Simulation summary

monoclinic Zr4Zn2In5 [P2/m, #10] by DFT-PBEsol => bulk modulus 101 GPa
orthorhombic Cu2GeSe3 (copper germanium selenide) [Cmc21, #36], (010)-oriented surface, slab thickness = 10.1 Å by PBEsol+D3(BJ) => ionization potential 4.9 eV
orthorhombic SrFe2OSe2 [Pmmn, #59], strontium-site barium, 1-in-4 replacement by DFT (r2SCAN) (remark: not the ground state) => net spin moment of the cell 32 μB, largest spin moment on one atom 3.366 μB
(101)-oriented tetragonal CrNi5 surface [P4/mmm, #123], slab thickness = 9.5 Å by DFT (LDA) (remark: doubtful) => net magnetic moment 0.4 μB per atom
tetragonal Y4HfTiIr2Si4 [I-42m, #121] by DFT-PBEsol (remark: doubtful) => net magnetic moment 0.1 μB per atom
Nb [P63/mmc] by hybrid DFT (HSE06) => calculated band gap 0.0 eV [experiment: Nb (Im-3m): band gap 0 eV (a metal, no gap)]
orthorhombic YNbN2O [Pmc21, #26] by DFT-PBEsol => lowest optical phonon at the zone centre (negative if imaginary) 85.32 cm⁻¹
SrCaNi4Sn2 [P-6m2], Ga substituting for Sn, 1 in 8 by DFT (r2SCAN) => substitution energy 0.0 eV